formula  space group  system  method  theoretical band gap Eg [eV]  measured
YGaN2  Cm, No. 8  -  GGA-PBEsol  1.37  -
cubic perovskite LaAlO3  -  +1% strain applied along the [001] axis  GW (G₀W₀@PBE)  4.55  unstrained LaAlO3 (amorphous): band gap 5.6 eV
NaYF4  R-3m  +0.5% uniaxial strain along [0001]  GW (G₀W₀@PBE)  10.15  -
WHfS2Te2  P-6m2, No. 187  -1% biaxial strain parallel to (0001)  DFT-LDA  0.00  -
27R-SiC  R3m  -  WC  1.93  SiC (α (mainly 6H), P63mc): band gap 2.86 eV (298 K)
PtS  P42/mmc  +3% biaxial strain in the (100) plane  GFN1-xTB (tight binding)  0.00  unstrained PtS (P42/mmc): band gap 0.64 eV (thermal gap)
In2PI  P-6m2, No. 187  at p = 1 GPa  r²SCAN+rVV10  0.39  -
rock-salt NaBr  Fm-3m, No. 225  -  GLLB-SC  7.89  band gap 7.5 eV (NaCl structure, approximate value)